{"formula": "amorphous In-Ga-Zn oxide (In:Ga:Zn = 1:4:1)", "case": "O atom (bonded to 1 In, 2 Ga and 1 Zn; 3.06 Å from the defect) at interstitial H (charge -1; as H on metal; nearest metals Zn at 1.7 Å, Zn at 1.7 Å, Ga at 2.6 Å, Ga at 3.1 Å and In at 3.3 Å)", "xc": "r2SCAN", "remark": "not checked against measurements; a learned potential made the glass; usually not the lowest form at this charge; without the cell's charged background, about 0.2 eV higher per unit of positive charge; with the core hole its sign may differ", "initial-state chemical shift of the O 1s binding energy from its mean in the defect-free film [eV]": 0.37, "O 1s binding energy shift without final-state effects, relative to the same atom in the absence of the defect [eV]": -0.10}
{"formula": "non-crystalline In-Ga oxide of metal composition In:Ga = 2:1", "case": "O atom (neighbours In at 2.09 Å (which has 6 O), In at 2.19 Å (6 O), In at 2.20 Å (6 O), In at 2.30 Å (5 O); 2.88 Å from the defect) at an O vacancy (charge +2; the missing O was bonded to 4 In; nearest metals In at 1.8 Å, In at 2.3 Å, In at 2.5 Å, In at 2.8 Å and Ga at 3.5 Å)", "xc": "r2SCAN", "remark": "not checked against measurements; a learned potential made the glass; includes a lasting rearrangement of the glass; without the cell's charged background, about 0.2 eV higher per unit of positive charge; with the core hole its sign may differ", "initial-state chemical shift of the O 1s binding energy from its mean in the defect-free film [eV]": 0.37, "O 1s binding energy shift without final-state effects, relative to the same atom in the absence of the defect [eV]": 0.78}
{"formula": "underdense amorphous InGaZnO₄ of density 4.75 g/cm³", "case": "O atom (of a hydroxyl; neighbours Zn at 1.93 Å (which has 4 O), In at 2.06 Å (5 O); H at 0.972 Å; 0.97 Å from the defect) at interstitial H (charge -1; as a hydroxyl; nearest metals In at 2.5 Å, Zn at 2.7 Å, Zn at 2.7 Å, In at 3.6 Å and Ga at 3.6 Å)", "xc": "r2SCAN", "remark": "not checked against measurements; a learned potential made the glass; metals trap two of the electrons, and in HSE06 such forms are almost never as stable as charge +1; without the cell's charged background, about 0.2 eV higher per unit of positive charge; with the core hole its sign may differ", "initial-state chemical shift of the O 1s binding energy from its mean in the defect-free film [eV]": 0.27, "O 1s binding energy shift without final-state effects, relative to the same atom in the absence of the defect [eV]": 0.69}
{"formula": "amorphous Ga-Zn oxide (Ga:Zn = 2:1)", "case": "O atom (bonded to 1 Ga and 3 Zn; 2.44 Å from the defect) at an O vacancy holding two H (charge +2; as one H on metal and a hydroxyl; the missing O was bonded to 2 Ga and 1 Zn; nearest metals Ga at 1.7 Å, Zn at 2.0 Å, Ga at 2.5 Å, Zn at 2.9 Å and Ga at 3.1 Å)", "xc": "r2SCAN", "remark": "not checked against measurements; a learned potential made the glass; includes a lasting rearrangement of the glass; without the cell's charged background, about 0.2 eV higher per unit of positive charge; with the core hole its sign may differ", "initial-state chemical shift of the O 1s binding energy from its mean in the defect-free film [eV]": 0.44, "O 1s binding energy shift without final-state effects, relative to the same atom in the absence of the defect [eV]": 0.38}
{"formula": "amorphous Ga-Zn oxide (Ga:Zn = 1:5)", "case": "O atom (bonded to 4 Zn; 3.06 Å from the defect) at an O vacancy (charge +2; the missing O was bonded to 2 Ga and 1 Zn; nearest metals Zn at 2.3 Å, Ga at 2.9 Å, Ga at 2.9 Å, Zn at 3.0 Å and Zn at 3.2 Å)", "xc": "r2SCAN", "remark": "not checked against measurements; a learned potential made the glass; includes a lasting rearrangement of the glass; without the cell's charged background, about 0.2 eV higher per unit of positive charge; with the core hole its sign may differ", "initial-state chemical shift of the O 1s binding energy from its mean in the defect-free film [eV]": 0.20, "O 1s binding energy shift without final-state effects, relative to the same atom in the absence of the defect [eV]": 0.05}
{"formula": "non-crystalline Ga-Zn oxide of metal composition Ga:Zn = 5:1", "case": "O atom (bonded to 2 Ga and 1 Zn; 3.29 Å from the defect) at interstitial H (charge +1; as a hydroxyl; nearest metals Ga at 2.4 Å, Ga at 2.4 Å, Ga at 2.6 Å, Zn at 2.7 Å and Zn at 3.1 Å)", "xc": "r2SCAN", "remark": "not checked against measurements; a learned potential made the glass; without the cell's charged background, about 0.2 eV higher per unit of positive charge; with the core hole its sign may differ", "initial-state chemical shift of the O 1s binding energy from its mean in the defect-free film [eV]": -0.40, "O 1s binding energy shift without final-state effects, relative to the same atom in the absence of the defect [eV]": -0.13}
{"formula": "amorphous In-Ga oxide (In:Ga = 1:1)", "case": "O atom (bonded to 3 Ga; 2.64 Å from the defect) at an O vacancy holding one H (charge +1; as H on metal; the missing O was bonded to 1 In and 2 Ga; nearest metals Ga at 1.6 Å, In at 2.1 Å, Ga at 2.1 Å, In at 3.5 Å and Ga at 3.7 Å)", "xc": "r2SCAN", "remark": "not checked against measurements; a learned potential made the glass; without the cell's charged background, about 0.2 eV higher per unit of positive charge; with the core hole its sign may differ", "initial-state chemical shift of the O 1s binding energy from its mean in the defect-free film [eV]": 0.41, "O 1s binding energy shift without final-state effects, relative to the same atom in the absence of the defect [eV]": 0.46}
{"formula": "amorphous indium gallium zinc oxide with an atomic ratio of In:Ga:Zn = 5:1:3", "case": "O atom (bonded to 2 In and 1 Zn; 1.72 Å from the defect) at interstitial H (charge +1; as a hydroxyl; nearest metals Zn at 2.3 Å, Zn at 2.4 Å, Zn at 2.6 Å, In at 2.8 Å and Zn at 3.0 Å)", "xc": "r2SCAN", "remark": "not checked against measurements; a learned potential made the glass; without the cell's charged background, about 0.2 eV higher per unit of positive charge; with the core hole its sign may differ", "initial-state chemical shift of the O 1s binding energy from its mean in the defect-free film [eV]": 0.09, "O 1s binding energy shift without final-state effects, relative to the same atom in the absence of the defect [eV]": 0.38}
{"formula": "non-crystalline In-Zn oxide of metal composition In:Zn = 1:5", "case": "O atom (bonded to 4 Zn; 3.98 Å from the defect) at an O vacancy holding two H (charge +2; as one H on metal and a hydroxyl; the missing O was bonded to 2 In and 2 Zn; nearest metals Zn at 1.8 Å, In at 2.4 Å, In at 2.4 Å, Zn at 2.8 Å and Zn at 3.6 Å)", "xc": "r2SCAN", "remark": "not checked against measurements; a learned potential made the glass; without the cell's charged background, about 0.2 eV higher per unit of positive charge; with the core hole its sign may differ", "initial-state chemical shift of the O 1s binding energy from its mean in the defect-free film [eV]": 0.12, "O 1s binding energy shift without final-state effects, relative to the same atom in the absence of the defect [eV]": 0.06}
{"formula": "amorphous Ga-Zn oxide (Ga:Zn = 1:1)", "case": "O atom (bonded to 2 Ga and 1 Zn; 2.78 Å from the defect) at an O vacancy holding one H (charge -1; as H on metal; the missing O was bonded to 2 Ga and 1 Zn; nearest metals Ga at 1.8 Å, Ga at 1.8 Å, Zn at 2.4 Å, Zn at 3.0 Å and Zn at 3.3 Å)", "xc": "r2SCAN", "remark": "not checked against measurements; a learned potential made the glass; metals trap two of the electrons; without the cell's charged background, about 0.2 eV higher per unit of positive charge; with the core hole its sign may differ", "initial-state chemical shift of the O 1s binding energy from its mean in the defect-free film [eV]": -0.15, "O 1s binding energy shift without final-state effects, relative to the same atom in the absence of the defect [eV]": -0.17}
{"formula": "amorphous indium gallium zinc oxide with an atomic ratio of In:Ga:Zn = 2:3:1", "case": "O atom (bonded to 2 Ga and 2 Zn; 2.81 Å from the defect) at an O vacancy with one H 5.5 Å away (charge +1; as H on metal; the missing O was bonded to 1 In and 2 Ga; the metals nearest to the vacant site are Ga at 1.8 Å, Ga at 2.1 Å, In at 2.3 Å, Ga at 2.8 Å and Ga at 3.3 Å)", "xc": "r2SCAN", "remark": "not checked against measurements; a learned potential made the glass; without the cell's charged background, about 0.2 eV higher per unit of positive charge; with the core hole its sign may differ", "initial-state chemical shift of the O 1s binding energy from its mean in the defect-free film [eV]": 0.77, "O 1s binding energy shift without final-state effects, relative to the same atom in the absence of the defect [eV]": 0.22}
{"formula": "amorphous In-Zn oxide (In:Zn = 5:1)", "case": "O atom (bonded to 3 In and 1 Zn; 3.19 Å from the defect) at an O vacancy holding one H (charge +1; as H on metal; the missing O was bonded to 3 In; nearest metals In at 2.1 Å, In at 2.3 Å, In at 2.4 Å, Zn at 3.1 Å and In at 3.8 Å)", "xc": "r2SCAN", "remark": "not checked against measurements; a learned potential made the glass; without the cell's charged background, about 0.2 eV higher per unit of positive charge; with the core hole its sign may differ", "initial-state chemical shift of the O 1s binding energy from its mean in the defect-free film [eV]": -0.07, "O 1s binding energy shift without final-state effects, relative to the same atom in the absence of the defect [eV]": 0.04}
{"formula": "amorphous In-Ga-Zn oxide (In:Ga:Zn = 3:1:1)", "case": "O atom (neighbours Ga at 2.08 Å (which has 4 O), In at 2.09 Å (5 O), In at 2.19 Å (6 O), In at 2.31 Å (6 O); 2.68 Å from the defect) at an O vacancy holding one H (charge +1; as H on metal; the missing O was bonded to 2 In and 1 Ga; nearest metals Ga at 1.8 Å, In at 2.1 Å, In at 2.6 Å, In at 3.2 Å and In at 3.7 Å)", "xc": "r2SCAN", "remark": "not checked against measurements; a learned potential made the glass; without the cell's charged background, about 0.2 eV higher per unit of positive charge; with the core hole its sign may differ", "initial-state chemical shift of the O 1s binding energy from its mean in the defect-free film [eV]": 0.40, "O 1s binding energy shift without final-state effects, relative to the same atom in the absence of the defect [eV]": 0.59}
{"formula": "non-crystalline In-Ga oxide of metal composition In:Ga = 1:2", "case": "O atom (bonded to 4 In; to 3 In without the defect; 3.28 Å from the defect) at an O vacancy (charge +2; the missing O was bonded to 2 In and 1 Ga; nearest metals Ga at 2.2 Å, In at 2.5 Å, Ga at 2.5 Å, In at 2.9 Å and In at 3.5 Å)", "xc": "r2SCAN", "remark": "not checked against measurements; a learned potential made the glass; without the cell's charged background, about 0.2 eV higher per unit of positive charge; with the core hole its sign may differ", "initial-state chemical shift of the O 1s binding energy from its mean in the defect-free film [eV]": -0.10, "O 1s binding energy shift without final-state effects, relative to the same atom in the absence of the defect [eV]": 0.23}
{"formula": "non-crystalline Ga-Zn oxide of metal composition Ga:Zn = 1:2", "case": "O atom (bonded to 1 Ga and 3 Zn; 2.93 Å from the defect) at an O vacancy holding one H (charge +1; as H on metal; the missing O was bonded to 2 Ga and 1 Zn; nearest metals Ga at 2.1 Å, Zn at 2.3 Å, Ga at 2.4 Å, Ga at 3.0 Å and Zn at 3.2 Å)", "xc": "r2SCAN", "remark": "not checked against measurements; a learned potential made the glass; includes a lasting rearrangement of the glass; without the cell's charged background, about 0.2 eV higher per unit of positive charge; with the core hole its sign may differ", "initial-state chemical shift of the O 1s binding energy from its mean in the defect-free film [eV]": 0.27, "O 1s binding energy shift without final-state effects, relative to the same atom in the absence of the defect [eV]": 0.42}
{"formula": "amorphous indium gallium zinc oxide with an atomic ratio of In:Ga:Zn = 1:1:2", "case": "O atom (bonded to 2 In, 1 Ga and 1 Zn; 2.71 Å from the defect) at an O vacancy with one H 3.4 Å away (charge -1; as H on metal; the missing O was bonded to 1 Ga and 3 Zn; the metals nearest to the vacant site are Zn at 1.5 Å, Ga at 1.6 Å, Zn at 2.8 Å, Zn at 3.3 Å and Zn at 3.4 Å)", "xc": "r2SCAN", "remark": "not checked against measurements; a learned potential made the glass; metals trap two of the electrons, and in HSE06 such forms are almost never as stable as charge +1; without the cell's charged background, about 0.2 eV higher per unit of positive charge; with the core hole its sign may differ", "initial-state chemical shift of the O 1s binding energy from its mean in the defect-free film [eV]": 0.19, "O 1s binding energy shift without final-state effects, relative to the same atom in the absence of the defect [eV]": 0.14}
{"formula": "non-crystalline In-Zn oxide of metal composition In:Zn = 1:2", "case": "O atom (neighbours Zn at 1.97 Å (which has 4 O), Zn at 2.03 Å (4 O), In at 2.11 Å (5 O), In at 2.31 Å (6 O); 2.23 Å from the defect) at an O vacancy (charge +2; the missing O was bonded to 2 In and 2 Zn; nearest metals Zn at 1.7 Å, In at 2.2 Å, In at 2.3 Å, Zn at 2.9 Å and Zn at 3.2 Å)", "xc": "r2SCAN", "remark": "not checked against measurements; a learned potential made the glass; without the cell's charged background, about 0.2 eV higher per unit of positive charge; with the core hole its sign may differ", "initial-state chemical shift of the O 1s binding energy from its mean in the defect-free film [eV]": 0.75, "O 1s binding energy shift without final-state effects, relative to the same atom in the absence of the defect [eV]": 0.60}
{"formula": "amorphous indium gallium zinc oxide with an atomic ratio of In:Ga:Zn = 1:1:4", "case": "O atom (bonded to 1 Ga and 3 Zn; 2.78 Å from the defect) at interstitial H (charge -1; as a hydroxyl; nearest metals Zn at 2.5 Å, Zn at 2.7 Å, Zn at 2.8 Å, Zn at 2.8 Å and Ga at 3.0 Å)", "xc": "r2SCAN", "remark": "not checked against measurements; a learned potential made the glass; metals trap two of the electrons, and in HSE06 such forms are almost never as stable as charge +1; without the cell's charged background, about 0.2 eV higher per unit of positive charge; with the core hole its sign may differ", "initial-state chemical shift of the O 1s binding energy from its mean in the defect-free film [eV]": 0.08, "O 1s binding energy shift without final-state effects, relative to the same atom in the absence of the defect [eV]": 0.22}
{"formula": "amorphous indium gallium zinc oxide with an atomic ratio of In:Ga:Zn = 3:2:1", "case": "O atom (bonded to 1 In, 1 Ga and 1 Zn; 3.78 Å from the defect) at an O vacancy (charge 0; the missing O was bonded to 1 In, 1 Ga and 1 Zn; nearest metals Zn at 1.6 Å, Ga at 1.6 Å, In at 2.2 Å, Ga at 3.2 Å and Ga at 3.7 Å)", "xc": "r2SCAN", "remark": "not checked against measurements; a learned potential made the glass; with the core hole its sign may differ", "initial-state chemical shift of the O 1s binding energy from its mean in the defect-free film [eV]": 0.19, "O 1s binding energy shift without final-state effects, relative to the same atom in the absence of the defect [eV]": -0.21}
{"formula": "non-crystalline In-Zn oxide of metal composition In:Zn = 2:1", "case": "O atom (of a hydroxyl; neighbours In at 2.20 Å (which has 5 O), In at 2.32 Å (6 O), In at 2.41 Å (6 O); H at 1.027 Å; 1.03 Å from the defect) at an O vacancy holding two H (charge +2; as one H on metal and a hydroxyl; the missing O was bonded to 2 In and 2 Zn; nearest metals Zn at 2.2 Å, In at 2.2 Å, Zn at 2.3 Å, In at 2.6 Å and In at 2.9 Å)", "xc": "r2SCAN", "remark": "not checked against measurements; a learned potential made the glass; includes a lasting rearrangement of the glass; without the cell's charged background, about 0.2 eV higher per unit of positive charge; with the core hole its sign may differ", "initial-state chemical shift of the O 1s binding energy from its mean in the defect-free film [eV]": 0.67, "O 1s binding energy shift without final-state effects, relative to the same atom in the absence of the defect [eV]": 0.64}
{"formula": "amorphous indium gallium zinc oxide with an atomic ratio of In:Ga:Zn = 2:1:3", "case": "O atom (bonded to 1 In, 1 Ga and 1 Zn; 3.04 Å from the defect) at an O vacancy holding two H (charge +2; as one H on metal and a hydroxyl; the missing O was bonded to 1 Ga and 3 Zn; nearest metals Zn at 1.9 Å, Zn at 2.0 Å, Zn at 2.3 Å, Ga at 3.1 Å and Zn at 3.4 Å)", "xc": "r2SCAN", "remark": "not checked against measurements; a learned potential made the glass; without the cell's charged background, about 0.2 eV higher per unit of positive charge; with the core hole its sign may differ", "initial-state chemical shift of the O 1s binding energy from its mean in the defect-free film [eV]": 0.07, "O 1s binding energy shift without final-state effects, relative to the same atom in the absence of the defect [eV]": -0.02}
{"formula": "amorphous indium gallium zinc oxide with an atomic ratio of In:Ga:Zn = 1:3:6", "case": "O atom (bonded to 2 In and 1 Ga; 3.53 Å from the defect) at an O vacancy (charge 0; the missing O was bonded to 2 Ga and 1 Zn; nearest metals Ga at 1.0 Å, Ga at 2.0 Å, Zn at 2.4 Å, Zn at 3.1 Å and Zn at 3.6 Å)", "xc": "r2SCAN", "remark": "not checked against measurements; a learned potential made the glass; with the core hole its sign may differ", "initial-state chemical shift of the O 1s binding energy from its mean in the defect-free film [eV]": -0.50, "O 1s binding energy shift without final-state effects, relative to the same atom in the absence of the defect [eV]": 0.03}